Computed values

PBEsol + transition-state theory with r²SCAN vibrations predicts that LaAl2 in Fd-3m (0.2 at% La above stoichiometry) (remark: the same calculation in r2SCAN missed its lab check on diffusion in compounds; a lower path may exist) has a Arrhenius activation energy at 300 °C of the net-transport (not tracer) diffusivity of La of 1.68 eV, a log10 of the net-transport (not tracer) diffusivity of La in cm²/s at 100 °C of -27.9, a log10 of the net-transport (not tracer) diffusivity of La in cm²/s at 300 °C of -19.9 and a log10 of the net-transport (not tracer) diffusivity of La in cm²/s at 400 °C of -17.7.